Computed values

formula; symmetry; case; theory; result
LaYCu6Ga4Rh4O24; P2/m; neutral Cu vacancy, Cu-rich; DFT (r2SCAN); defect formation energy 3.33 eV
Y₂PaRu intermetallic; No. 62; -; DFT (r2SCAN); net moment 0.27 μB per atom
Be3(PO4)2; R3; -; DD-r2SCANH; excess of the least direct gap over the band gap by DD-r2SCANH 0.00 eV
NaGaF₄ (sodium gallium fluoride); No. 62; treated as non-magnetic; DFT (r2SCAN); "density 3.78 g/cm³; cohesive energy 4.18 eV/atom"
TiTaN₂ (titanium tantalum nitride); No. 123; -; DFT (r2SCAN); volume 10.1 Å³ per atom
Cu₂V₂O₇ (copper vanadium oxide); No. 63; (010) surface plane; r2SCAN+U+rVV10; ionization potential 8.11 eV
CuAl₂PN₄; No. 31; -; DFT (r2SCAN); volume 10.0 Å³ per atom
Hf₃Zr₃O₁₀Se₂; No. 7; -; DFT (r2SCAN); "density 8.32 g/cm³; energy above competing phases 46 meV/atom; cohesive energy 7.23 eV/atom"